DFT results

Compound; Symmetry; System; Functional; Remark; Result; experiment
MgZn2O3; I-4m2, #119; -1% isotropic strain within the (001) plane; PET-OMat-S (machine-learned potential); -; "energy difference ΔE with respect to the unstrained lattice 0.879 meV atom⁻¹; mean in-plane normal stress in the tension-positive convention -1.153 GPa"; -
AsSI; C2/m; -; rVV10; -; formation energy -0.40 eV/atom; -
Ti4Pt4PbSi3; I-42m, #121; -; SCAN; -; calculated smallest valence-to-conduction band gap at the same k-point 1.187 eV; -
iron monosilicide (FeSi); Pm-3m, #221; -1% isotropic strain within the (110) plane; DFT-r2SCAN; -; "theoretical density 6.957 g/cc; avg. NN distance r_NN 2.338 angstrom; minimum first-shell distance around Fe 2.338 angstrom; maximum distance from Fe to its first-shell neighbors 2.367 angstrom; ε_zz (z normal to the (110) plane) 0.863 %"; unstrained FeSi (cubic, P213): density 6.09 g/cm³ (theoretical density)
copper(II) sulfide (CuS); P63mc, #186; -2.4% isotropic strain within the (0001) plane; r2SCAN+D3(BJ)-ATM; -; "density of states N(E) averaged over approximately E_F ± 0.4 eV 0.719 states/eV per atom; mean in-plane normal stress in the tension-positive convention -2.822 GPa"; -
Al3GaP2As2; Pmm2, #25; -; DFT-PBEsol; -; formation energy -0.46 eV/atom; -
NiCu2Pt; P4/mmm, #123; -; r2SCAN+rVV10; -; formation energy -0.06 eV/atom; -
BeZn2SeTe2; P63mc, #186; -; DFT-PBEsol; doubtful; static relative permittivity 10.1; -